Formula	Space group	Functional	4p orbital population per Ga atom (occupied states)	E_F-referenced center of mass of the occupied Ga 4p partial DOS [eV]
GaZn4Ba5	P4/mmm	DFT (r2SCAN)	2.7	-0.90